DFT results

According to r2SCAN+rVV10, K6MgS4 [P63mc] has an electron effective mass of 0.48 m_0.